{"compound": "elementary step cyclo[CH(SiH)CHCHCHCH]* → cyclo[CH(Si)CHCHCHCH]* + H* on Si-terminated HfSi (210), axes b < c < a", "method": "optB88-vdW//rev-vdW-DF2", "remark": "not checked against measurements", "surface reaction energy ΔE, each adsorbate in its own cell [eV]": 0.43}